First-principles data

## MgAgAs-type AuScSn
LDA+SOC results
calculated band gap: 0.00 eV

## Ag3In (Pmm2, #25)
DFT (PBEsol) results
calculated band gap: 0.00 eV

## cubic Li2S
GW (G0W0 from PBE) results
calculated band gap: 5.10 eV

## TeZn
revTPSS results
calculated band gap: 1.54 eV
observed: band gap 2.25 eV (sphalerite, at Γ)